| formula | symmetry | theory | surface energy σ [J/m^2] |
|---|---|---|---|
| Ca2N2Ni (110) surface | I4/mmm, no. 139 | r²SCAN | 0.75 |
| Fe5LaP3 (010) surface | Cmcm, no. 63 | r²SCAN | 1.24 |